crystal & system & functional & remark & co-adsorption energy of both molecules before reaction (negative if bound) [eV] & reaction energy (from the separated reactants to the separated products) [eV] & reaction energy (from the separated reactants to the separated products, at the best site found) [eV] & reaction energy (from the separated reactants to the adsorbed products, before desorption) [eV] \\
\hline
single-silanol-terminated (101) surface of α-cristobalite SiO$_{2}$ with a hydroxyl density of 4.9 nm⁻² & etch step (*O)3SiF + HF(g) + iPrOH(g) → (*O)2SiF2 + *OH + CH3(CH(CH3)(OH))(g) (HF breaking the Si-O back bond, with iPrOH as the proton's relay), computational cell spanning 1.63 nm² in the surface plane & r2SCAN+rVV10 & not checked against measurements & -1.51 & 0.05 & -0.45 & -0.72 \\